DFT results

crystal; case; theory; remark; ¹⁷O QCC (C_Q) [MHz]; EFG asymmetry parameter η
amorphous InGaZnO4 of low density (5.24 g/cm³); "O atom (bonded to 2 In and 1 Ga; 3.02 Å from the defect) at an O vacancy holding two H (charge +2; as one H on metal and a hydroxyl; the missing O was bonded to 2 In and 2 Zn; nearest metals Zn at 1.9 Å, Zn at 2.0 Å, In at 2.3 Å, In at 2.7 Å and Ga at 3.5 Å)"; r2SCAN; "such values missed their lab check; a learned potential made the glass"; 4.88; 0.23